Task: estimate the HSE06 on r2SCAN geometries result for an In atom (neighbours O at 2.03, 2.04, 2.11 and 2.12 Å; nearest metal Ga at 3.39 Å; 3.14 Å from the defect) at interstitial H (charge 0; as H on metal; nearest metals Zn at 1.8 Å, Zn at 1.8 Å, In at 2.7 Å, Ga at 2.9 Å and In at 3.1 Å) in a-InGaZnO4 (low density, 4.75 g/cc) (remark: a learned potential made the glass; the structure isn't a minimum in HSE06; this form is never the stable one in HSE06).
Answer: spin-up minus spin-down s-electron count in the atomic PAW sphere -0.002 electrons, atomic p spin population (PAW sphere) -0.003 electrons and d-orbital spin population in the atom's PAW sphere 0.001 electrons